First-principles data

Task: estimate the r2SCAN+rVV10 result for ZrO2:Al,Nb (12.5 and 12.5 cat%, respectively) in the monoclinic P21/c phase (zero pressure, one Zr24Al4Nb4O64 SQS).
Answer: mean Bader charge of Al 2.60 e, mean Bader charge of Zr 2.68 e, mean Bader charge of Nb 2.87 e and mean Bader charge of O -1.35 e